- Si(100)-(2×1), with one H on each dimer atom versus methylated amorphous SiO2 (a model of SiOCH), with 2.8 Si-CH3 and 1.4 OH per nm², initial uptake of Si2Cl6 with no inhibitor, precursor at 10 Pa: transition-state theory on rev-vdW-DF2//r2SCAN+rVV10 (no better than guessing on published processes) (remark: this method missed its lab check on sticking probabilities; first steps on ideal surfaces, not a film's selectivity; one patch of a glass that a learned potential made; the limits are for a further step that takes 1 s or no time; the slab may have a lower form; this approach missed its lab check on selectivity) lower limit of log10 of the uptake rate on H-terminated Si over that on SiOCH (250 °C) -7.6, lower limit of log10 of the uptake rate on H-terminated Si over that on SiOCH (400 °C) -5.6, lower limit of log10 of the uptake rate on H-terminated Si over that on SiOCH (550 °C) -4.4, upper limit of log10 of the uptake rate on H-terminated Si over that on SiOCH (250 °C) -4.5, upper limit of log10 of the uptake rate on H-terminated Si over that on SiOCH (400 °C) -3.2, upper limit of log10 of the uptake rate on H-terminated Si over that on SiOCH (550 °C) -2.4